According to r2SCAN+U, Bi2MgMnO6 (P21/c, #14) has a ratio of bulk to shear moduli (K/G) of 1.65, a compressional wave velocity of 5.02 km s⁻¹, a transverse sound velocity of 2.90 km s⁻¹, an average sound velocity of 3.22 km s⁻¹, a Debye temperature of 423 K and a minimum lattice thermal conductivity κ_min of 1.2 W m⁻¹ K⁻¹.

According to r2SCAN, Sc3CSb (Pm-3m, #221) (remark: metallic, and in good metals electrons carry most of the heat) has a ratio of bulk to shear moduli (K/G) of 1.33, a compressional wave velocity of 6.64 km s⁻¹, a transverse sound velocity of 4.07 km s⁻¹, an average sound velocity of 4.49 km s⁻¹, a Debye temperature of 507 K and a minimum lattice thermal conductivity κ_min of 1.2 W m⁻¹ K⁻¹.

At the r2SCAN+rVV10 level, ordered Y2Sn0.5Ge0.5Te (I-4m2, #119) (remark: metallic, and in good metals electrons carry most of the heat) shows a ratio of bulk to shear moduli (K/G) of 1.57, a compressional wave velocity of 4.46 km s⁻¹, a transverse sound velocity of 2.62 km s⁻¹, an average sound velocity of 2.90 km s⁻¹, a Debye temperature of 283 K and a minimum lattice thermal conductivity κ_min of 0.58 W m⁻¹ K⁻¹.

According to r2SCAN, Sc3Cu2Zn9 (Immm, #71) (remark: metallic, and in good metals electrons carry most of the heat) has a ratio of bulk to shear moduli (K/G) of 2.66, a compressional wave velocity of 4.74 km s⁻¹, a transverse sound velocity of 2.37 km s⁻¹, an average sound velocity of 2.66 km s⁻¹, a Debye temperature of 317 K and a minimum lattice thermal conductivity κ_min of 0.85 W m⁻¹ K⁻¹.

According to r2SCAN, Pd3PtS4 (P42/m, #84) has a ratio of bulk to shear moduli (K/G) of 3.30, a compressional wave velocity of 4.92 km s⁻¹, a transverse sound velocity of 2.28 km s⁻¹, an average sound velocity of 2.57 km s⁻¹, a Debye temperature of 296 K and a minimum lattice thermal conductivity κ_min of 0.79 W m⁻¹ K⁻¹.

According to r2SCAN, SnIrTe (P21, #4) has a ratio of bulk to shear moduli (K/G) of 1.61, a compressional wave velocity of 4.46 km s⁻¹, a transverse sound velocity of 2.60 km s⁻¹, an average sound velocity of 2.89 km s⁻¹, a Debye temperature of 303 K and a minimum lattice thermal conductivity κ_min of 0.67 W m⁻¹ K⁻¹.

According to r2SCAN, CaPtCuAl5 (Imm2, #44) (remark: metallic, and in good metals electrons carry most of the heat) has a ratio of bulk to shear moduli (K/G) of 1.64, a compressional wave velocity of 5.75 km s⁻¹, a transverse sound velocity of 3.34 km s⁻¹, an average sound velocity of 3.70 km s⁻¹, a Debye temperature of 423 K and a minimum lattice thermal conductivity κ_min of 1.0 W m⁻¹ K⁻¹.

At the r2SCAN+rVV10 level, Zr2Te3 (R-3, #148) (remark: metallic, and in good metals electrons carry most of the heat) shows a ratio of bulk to shear moduli (K/G) of 1.52, a compressional wave velocity of 4.04 km s⁻¹, a transverse sound velocity of 2.40 km s⁻¹, an average sound velocity of 2.65 km s⁻¹, a Debye temperature of 259 K and a minimum lattice thermal conductivity κ_min of 0.53 W m⁻¹ K⁻¹.

At the r2SCAN level, BaPt3P2 (C2/m, #12) shows a ratio of bulk to shear moduli (K/G) of 3.62, a compressional wave velocity of 3.81 km s⁻¹, a transverse sound velocity of 1.71 km s⁻¹, an average sound velocity of 1.93 km s⁻¹, a Debye temperature of 211 K and a minimum lattice thermal conductivity κ_min of 0.54 W m⁻¹ K⁻¹.

At the r2SCAN level, La2Ti2O5Se2 (C2/m, #12) shows a ratio of bulk to shear moduli (K/G) of 2.08, a compressional wave velocity of 4.90 km s⁻¹, a transverse sound velocity of 2.65 km s⁻¹, an average sound velocity of 2.96 km s⁻¹, a Debye temperature of 341 K and a minimum lattice thermal conductivity κ_min of 0.85 W m⁻¹ K⁻¹.

At the r2SCAN level, ZrPd3Zn2 (P4/mmm, #123) (remark: metallic, and in good metals electrons carry most of the heat) shows a ratio of bulk to shear moduli (K/G) of 3.38, a compressional wave velocity of 4.68 km s⁻¹, a transverse sound velocity of 2.16 km s⁻¹, an average sound velocity of 2.43 km s⁻¹, a Debye temperature of 291 K and a minimum lattice thermal conductivity κ_min of 0.81 W m⁻¹ K⁻¹.

According to r2SCAN, HfCoIrIn (F-43m, #216) (remark: metallic, and in good metals electrons carry most of the heat) has a ratio of bulk to shear moduli (K/G) of 2.29, a compressional wave velocity of 4.56 km s⁻¹, a transverse sound velocity of 2.40 km s⁻¹, an average sound velocity of 2.68 km s⁻¹, a Debye temperature of 315 K and a minimum lattice thermal conductivity κ_min of 0.81 W m⁻¹ K⁻¹.

According to r2SCAN, LaHf2Zn9 (R-3m, #166) (remark: metallic, and in good metals electrons carry most of the heat) has a ratio of bulk to shear moduli (K/G) of 1.77, a compressional wave velocity of 4.46 km s⁻¹, a transverse sound velocity of 2.53 km s⁻¹, an average sound velocity of 2.81 km s⁻¹, a Debye temperature of 327 K and a minimum lattice thermal conductivity κ_min of 0.81 W m⁻¹ K⁻¹.

At the r2SCAN level, CaHf2TeO8 (Cmmm, #65) shows a ratio of bulk to shear moduli (K/G) of 2.07, a compressional wave velocity of 6.58 km s⁻¹, a transverse sound velocity of 3.57 km s⁻¹, an average sound velocity of 3.98 km s⁻¹, a Debye temperature of 509 K and a minimum lattice thermal conductivity κ_min of 1.4 W m⁻¹ K⁻¹.

According to r2SCAN, Sc3RhSi3 (Pnma) (remark: metallic, and in good metals electrons carry most of the heat) has a ratio of bulk to shear moduli (K/G) of 1.55, a compressional wave velocity of 7.26 km s⁻¹, a transverse sound velocity of 4.27 km s⁻¹, an average sound velocity of 4.73 km s⁻¹, a Debye temperature of 547 K and a minimum lattice thermal conductivity κ_min of 1.3 W m⁻¹ K⁻¹.

According to r2SCAN, Ta2BAs (P63/mmc) (remark: metallic, and in good metals electrons carry most of the heat) has a ratio of bulk to shear moduli (K/G) of 1.46, a compressional wave velocity of 5.71 km s⁻¹, a transverse sound velocity of 3.42 km s⁻¹, an average sound velocity of 3.79 km s⁻¹, a Debye temperature of 460 K and a minimum lattice thermal conductivity κ_min of 1.2 W m⁻¹ K⁻¹.